First-principles data

When AuSe$_4$Sn$_3$ (space group I4/mmm) is calculated with r2SCAN+rVV10, the reflectivity at 450 nm is 60 %, the reflectivity at 550 nm is 62 %, the reflectivity at 633 nm is 63 % and the reflectivity at 650 nm is 62 %.
When MoPd$_4$Pt$_4$ (space group I4/mmm) is calculated with r²SCAN, the Drude plasma energy ħΩ_p is 4.54 eV, the root-mean-square Fermi velocity is 3.35 ×10⁵ m/s, the ρ$_{0λ}$ product is 9.46 ×10⁻¹⁶ Ω m², the minimum unscreened plasma frequency is 4.18 eV, the Drude plasma energy (maximum over directions) is 4.70 eV and the ρ × λ (best axis) is 8.93 ×10⁻¹⁶ Ω m².
We ran r2SCAN+rVV10 on NiNSe (space group P21/c) and found that its real part of the dielectric function at 633 nm is 0.78 and its dielectric loss factor ε″ at 633 nm wavelength is 9.9.
When Mg2SnGeN4 (space group Pmn21) is calculated with r²SCAN, the electric field gradient V$_{zz}$ at Mg is -0.86 ×10²¹ V/m², the EFG asymmetry (Mg) is 0.50, the Mg quadrupolar coupling magnitude is 4.15 MHz, the highest nuclear quadrupole resonance frequency of magnesium is 1.19 MHz, the electric field gradient V$_{zz}$ at Sn is 4.16 ×10²¹ V/m² and the EFG asymmetry (Sn) is 0.30.
When KTlCu2Br4 (space group I222) is calculated with r2SCAN+rVV10, the Br quadrupolar coupling magnitude is 145 MHz and the highest nuclear quadrupole resonance frequency of bromine is 74.3 MHz.
When B$_4$Ca$_2$CoRh$_4$ (space group Fmmm) is calculated with r²SCAN, the imaginary part of the interband dielectric function at 0.5 eV is 16, the imaginary part of the interband dielectric function at 0.75 eV is 16, the imaginary part of the interband dielectric function at 1 eV is 22, the imaginary part of the interband dielectric function at 1.25 eV is 22, the imaginary part of the interband dielectric function at 1.5 eV is 29 and the imaginary part of the interband dielectric function at 2 eV is 20.
We ran r2SCAN+U on F$_6$LiPuTl$_2$ (space group Pmmn) and found that its mean atomic volume is 17.7 A^3/atom.
When BaF$_{22}$Sb$_2$Xe$_5$ (space group Fmmm) is calculated with r²SCAN (remark: elastically unstable), the elastic constant C$_{11}$ is 21.5 GPa, the elastic constant C$_{12}$ is 13.6 GPa, the elastic constant C$_{13}$ is 14.3 GPa, the elastic constant C$_{22}$ is 25.9 GPa, the elastic constant C$_{23}$ is 11.8 GPa and the elastic constant C$_{33}$ is 34.8 GPa.